{"formula": "SrSi7N10", "sg": "Pc", "xc": "HSE", "theoretical band gap [eV]": 5.32}
{"formula": "ZrCdAc₂O₆", "sg": "P2₁/c, monoclinic", "xc": "r²SCAN", "theoretical band gap [eV]": 4.24}
{"formula": "CuRa₂O₃", "sg": "Immm, orthorhombic", "xc": "HSE", "theoretical band gap [eV]": 2.50}
{"formula": "MnGeO₂", "sg": "P2₁, monoclinic", "xc": "HSE", "theoretical band gap [eV]": 2.32}